Calculated properties

Calculations on an ordered monolayer of the carboxylic acid C9H18O2 (R-COOH → RCOO* + H*, R = octyl, H* on a surface anion) on bare tetragonal SrTiO3(001), SrO-ended (surface density 4.95 molecules per nm², 3 in each cell) with rev-vdW-DF2 (remark: this kind of calculation missed its lab check; such tilts were far too large) yield a mean tilt angle θ of the tails relative to the surface normal of 31 deg. Calculations on AlH3(N(CH3)3) adsorbed on Al/Rh-terminated RhAl(110) precovered with 5.9 Cl per nm² (slab area 1.01 × 10⁻¹⁴ cm² per cell) with r2SCAN+rVV10//rev-vdW-DF2 (remark: the same calculation in rev-vdW-DF2 missed its lab check on clean surfaces; the layer rearranges into a higher form than its reference, and a lower one may exist) yield an E<sub>ads</sub> (negative if bound) of -3.19 eV. With DFT (r2SCAN), we obtain for vanadium (V, which isn't a vacancy) on Te's site in α-TeO2 in P41212 (remark: this charge state isn't settled) a shortest V–O bond length, q = -1 of 1.81 angstrom and a V dopant offset from the lattice site at q = -1 of 0.27 angstrom. Calculations on an oxygen interstitial complexed with a niobium dopant on a zirconium site in m-zirconium oxide (charge 0, spin 1/2, about C1 symmetry, nucleus: O with 3 Zr at 2.04 to 2.18 Å, 2.56 Å from the atom with the most spin) with DD-PBE0 on HSE06 geometries (remark: this charge is never the stable one) yield a Fermi contact hyperfine coupling a<sub>iso</sub> of ¹⁷O of -6.97 MHz, an anisotropic ¹⁷O hyperfine coupling constant b (A∥ = a + 2b) of -5.30 MHz, an electric quadrupole interaction constant eQV_zz/h of O-17 of -0.85 MHz and a spin-up minus spin-down electron count in the atom's Voronoi cell of 0.029 electrons. Calculations on a shorted FeCAP made of (111)-oriented Pca21 Hf<sub>0.5</sub>Zr<sub>0.5</sub>O<sub>2</sub> and Ru(0001) electrodes (6 cation planes thick, ordered alloy, hcp Ru strained to fit the film, abrupt single-domain model, polarization counted from cubic fluorite, polarized from bottom to top, with one O vacancy just under cation plane 6 from the bottom (by its place in the cubic fluorite), on a site that is fourfold in the bulk, one per 45 Å², neutral cell, planes counted from the interface that the polarization points away from) with r2SCAN+rVV10 (remark: not checked against measurements; the vacancy moved to another sort of site, and these values are for that one) yield a defect-induced band-edge shift in cation plane 1 (referenced to E<sub>F</sub>) of 0.01 eV, a defect-induced band-edge shift in cation plane 2 (referenced to E<sub>F</sub>) of 0.04 eV, a defect-induced band-edge shift in cation plane 3 (referenced to E<sub>F</sub>) of 0.06 eV, a defect-induced band-edge shift in cation plane 4 (referenced to E<sub>F</sub>) of 0.08 eV, a defect-induced band-edge shift in cation plane 5 (referenced to E<sub>F</sub>) of 0.03 eV and a defect-induced band-edge shift in cation plane 6 (referenced to E<sub>F</sub>) of 0.12 eV. Calculations on a regular Si-Si bond with added F near the interface of SiO<sub>2</sub> on Si<sub>0.5</sub>Ge<sub>0.5</sub>(001) strained to Si (within Si<sub>0.5</sub>Ge<sub>0.5</sub>, 1.6 Å from interface no. 1) with hybrid DFT (HSE06) (remark: one site in one model; the passivant doesn't stay bonded at the defect; its depth differs with its charge) yield a total spin magnetisation in charge state 0 of 1 Bohr magnetons, a shortest bond length of the F atom, to Si, charge state 0 of 1.595 angstrom, an IAO atomic charge of F for the defect in charge state 0 of -0.54 e and a peak single-atom spin from Hirshfeld population analysis, on Ge, in the 0 charge state of 0.54 Bohr magnetons. With harmonic transition-state theory on optB88-vdW//rev-vdW-DF2, we obtain for the surface reaction MoCl<sub>5</sub>* + SiH<sub>3</sub>* → MoCl<sub>4</sub>* + SiH<sub>3</sub>Cl* on the mixed Mo/Si-terminated (110) surface of tetragonal MoSi<sub>2</sub> (remark: the same calculation in rev-vdW-DF2 missed its lab check on barriers) a log10(k<sub>f</sub>/s⁻¹) at 200 °C, per site at unit coverages of 6.3, a log10(k<sub>f</sub>/s⁻¹) at 300 °C, per site at unit coverages of 7.4, a log10(k<sub>f</sub>/s⁻¹) at 400 °C, per site at unit coverages of 8.2 and a log10 k<sub>b</sub> (s⁻¹ per site, unit coverages) at 300 °C of 3.6. With DFT (r2SCAN), we obtain for germanium-doped Zn<sub>2</sub>SnO<sub>4</sub> (P<sub>4122</sub>) with Ge substituting on 6.25% of Sn sites (7.7×10²⁰ cm⁻³) (neutral dopants in a periodic supercell, undoped r2SCAN lattice parameters, without SOC) (remark: not checked against measurements) a doped-to-undoped conduction band velocity ratio at the filling level for one electron per dopant, corrected for supercell band folding of 1, an unfolded conduction-band spectral weight at the Fermi level expected for one electron per dopant of 100 %, a site-projected CB weight on Ge (at the filling level for 1 electron/dopant) of 1.1 % and a projection of the pristine host conduction band onto the atom the dopant replaces, at the Fermi energy assuming one electron per dopant of 1.3 %.